Relaxed structures from a DFT study of Mg on C's site next to interstitial H in C (Fd-3m)

They can include metastable forms and reference structures, such as a clean host or a free molecule. Learned potentials proposed many of the starting structures, and made any amorphous part.

A periodic cell (C215HMg, charge -1), relaxed in HSE06:
217
Lattice="0 0 10.6793 0 -10.6793 0 10.6793 0 0" pbc="T T T"
C 0.591 -3.26 0.225
C 9.253 -1.243 0.325
C 0.449 -10.224 0.444
C 4.012 -10.229 0.444
C 7.56 -10.23 0.449
C 5.788 -8.457 0.445
C 9.345 -8.454 0.444
C 2.232 -8.449 0.443
C 0.446 -6.679 0.439
C 4.016 -6.686 0.443
C 7.56 -6.681 0.444
C 2.263 -4.932 0.433
C 5.78 -4.902 0.443
C 9.34 -4.898 0.441
C 4.01 -3.115 0.439
C 7.555 -3.118 0.444
C 2.228 -1.33 0.441
C 5.785 -1.335 0.444
H 9.936 -1.926 0.67
C 3.14 -9.32 1.336
C 6.674 -9.344 1.334
C 10.237 -9.341 1.335
C 1.337 -7.563 1.332
C 4.901 -7.57 1.334
C 8.452 -7.568 1.334
C 3.134 -5.804 1.328
C 6.65 -5.81 1.336
C 10.227 -5.792 1.328
C 1.383 -4.052 1.268
C 4.894 -4.006 1.332
C 3.123 -2.217 1.328
C 6.672 -2.227 1.335
C 4.899 -0.442 1.334
C 8.455 -0.445 1.335
C 8.399 -4.045 1.352
C 1.376 -0.389 1.352
Mg 10.671 -2.661 1.82
C 2.267 -10.189 2.215
C 5.787 -10.234 2.226
C 9.355 -10.231 2.23
C 7.564 -8.457 2.226
C 0.448 -8.449 2.226
C 4.018 -8.444 2.223
C 2.229 -6.676 2.222
C 5.775 -6.687 2.223
C 9.339 -6.681 2.225
C 0.433 -4.913 2.216
C 4.007 -4.898 2.222
C 7.519 -4.936 2.215
C 2.244 -3.102 2.216
C 5.78 -3.118 2.226
C 4.011 -1.329 2.225
C 7.562 -1.345 2.23
C 9.1 -3.281 2.384
C 0.612 -1.09 2.384
C 1.344 -9.326 3.121
C 4.901 -9.34 3.116
C 8.457 -9.345 3.115
C 3.119 -7.56 3.115
C 6.671 -7.57 3.116
C 10.233 -7.564 3.115
C 1.332 -5.784 3.111
C 4.891 -5.788 3.115
C 8.438 -5.803 3.118
C 3.114 -4.001 3.111
C 6.657 -4.013 3.121
C 4.895 -2.223 3.115
C 3.134 -0.428 3.118
C 6.675 -0.447 3.115
C 10.158 -4.062 3.169
C 8.401 -2.251 3.155
C 1.393 -2.148 3.169
C 10.261 -0.391 3.155
C 0.44 -10.19 4.046
C 4.014 -10.227 4.008
C 7.567 -10.236 4.005
C 5.786 -8.456 4.006
C 9.345 -8.451 4.01
C 2.229 -8.445 4.007
C 0.442 -6.676 4.008
C 4.003 -6.672 4.004
C 7.557 -6.684 4.008
C 2.22 -4.889 3.999
C 5.776 -4.899 4.007
C 9.329 -4.938 4.047
C 0.435 -3.104 4.025
C 4.007 -3.112 4.008
C 7.52 -3.11 4.046
C 2.269 -1.319 4.047
C 5.782 -1.335 4.01
C 9.343 -1.333 4.008
C 3.118 -9.339 4.896
C 6.676 -9.345 4.895
C 10.239 -9.32 4.918
C 1.337 -7.56 4.897
C 4.895 -7.564 4.895
C 8.451 -7.568 4.898
C 3.113 -5.782 4.892
C 6.67 -5.788 4.896
C 10.227 -5.806 4.915
C 1.332 -4.001 4.893
C 4.891 -4.006 4.897
C 8.438 -4.011 4.913
C 3.137 -2.217 4.915
C 6.651 -2.229 4.918
C 10.228 -2.218 4.903
C 1.342 -0.428 4.913
C 4.899 -0.441 4.898
C 8.455 -0.445 4.897
C 2.231 -10.226 5.792
C 5.787 -10.233 5.785
C 9.345 -10.229 5.789
C 4.007 -8.452 5.785
C 7.564 -8.457 5.785
C 0.445 -8.443 5.795
C 2.225 -6.672 5.782
C 5.783 -6.676 5.785
C 9.343 -6.686 5.795
C 0.442 -4.898 5.786
C 4.002 -4.895 5.782
C 7.557 -4.9 5.792
C 2.229 -3.111 5.786
C 5.774 -3.114 5.795
C 9.338 -3.116 5.79
C 0.447 -1.328 5.79
C 4.017 -1.333 5.795
C 7.56 -1.335 5.789
C 1.339 -9.338 6.677
C 4.897 -9.343 6.675
C 8.453 -9.343 6.675
C 3.116 -7.563 6.673
C 6.674 -7.566 6.675
C 10.235 -7.567 6.678
C 1.336 -5.786 6.671
C 4.894 -5.786 6.673
C 8.45 -5.79 6.677
C 3.117 -4.006 6.671
C 6.669 -4.008 6.677
C 10.233 -4.006 6.673
C 1.337 -2.223 6.673
C 4.897 -2.225 6.678
C 8.451 -2.225 6.675
C 3.121 -0.44 6.677
C 6.674 -0.443 6.675
C 10.235 -0.441 6.675
C 0.448 -10.23 7.562
C 4.008 -10.233 7.566
C 7.563 -10.232 7.562
C 2.228 -8.454 7.565
C 5.786 -8.455 7.564
C 9.346 -8.451 7.561
C 0.444 -6.683 7.555
C 4.006 -6.675 7.562
C 7.563 -6.677 7.566
C 2.228 -4.897 7.556
C 5.784 -4.897 7.565
C 9.343 -4.901 7.56
C 0.447 -3.116 7.558
C 4.014 -3.114 7.555
C 7.56 -3.117 7.562
C 2.232 -1.333 7.56
C 5.782 -1.336 7.561
C 9.344 -1.334 7.561
C 10.235 -9.333 8.442
C 1.338 -7.566 8.449
C 3.117 -5.786 8.449
C 10.237 -5.806 8.433
C 1.341 -4.01 8.438
C 4.897 -4.007 8.449
C 8.454 -4.007 8.449
C 3.136 -2.227 8.433
C 6.664 -2.225 8.442
C 10.235 -2.225 8.447
C 1.338 -0.444 8.449
C 8.451 -0.441 8.445
C 3.118 -9.344 8.454
C 6.676 -9.345 8.454
C 4.896 -7.565 8.453
C 8.453 -7.567 8.454
C 6.675 -5.787 8.454
C 4.898 -0.443 8.454
C 2.227 -10.234 9.344
C 5.786 -10.233 9.343
C 9.349 -10.211 9.319
C 0.448 -8.452 9.34
C 4.008 -8.456 9.343
C 7.564 -8.455 9.343
C 2.229 -6.681 9.337
C 5.787 -6.677 9.343
C 9.344 -6.68 9.339
C 0.437 -4.931 9.303
C 4.011 -4.898 9.337
C 7.564 -4.896 9.344
C 2.261 -3.107 9.303
C 5.783 -3.117 9.34
C 9.344 -3.117 9.331
C 0.448 -1.334 9.331
C 4.011 -1.334 9.339
C 7.542 -1.339 9.319
C 1.338 -9.34 10.232
C 4.899 -9.345 10.232
C 8.455 -9.341 10.231
C 3.12 -7.566 10.23
C 6.675 -7.568 10.232
C 10.235 -7.567 10.231
C 1.339 -5.799 10.22
C 4.897 -5.789 10.23
C 8.454 -5.788 10.233
C 3.13 -4.008 10.22
C 6.671 -4.007 10.232
C 10.252 -4.04 10.184
C 1.371 -2.242 10.184
C 4.897 -2.225 10.231
C 8.421 -2.215 10.196
C 3.119 -0.444 10.233
C 6.672 -0.445 10.231
C 10.225 -0.411 10.196
